DFT results

compound & case & functional & remark & isotropic ¹⁷O hyperfine constant a$_{iso}$ [MHz] & principal ¹⁷O HFCC (smallest in magnitude) [MHz] & principal ¹⁷O hyperfine coupling constant of intermediate magnitude [MHz] & largest-magnitude principal value of the ¹⁷O hyperfine tensor [MHz] \\
\hline
a-InGaZnO$_4$ (cooling rate 3 K/ps) & O atom (neighbours Ga at 1.84 Å (which has 4 O), Zn at 1.94 Å (4 O), In at 2.09 Å (5 O); 2.54 Å from the defect) at interstitial H (charge 0; as H on metal; nearest metals Zn at 1.8 Å, Ga at 2.7 Å, Zn at 2.8 Å, Ga at 3.1 Å and Ga at 3.2 Å) & HSE06 on r2SCAN geometries & a learned potential made the glass; this form is never the stable one in HSE06 & -38.8 & -30.6 & -30.7 & -54.9 \\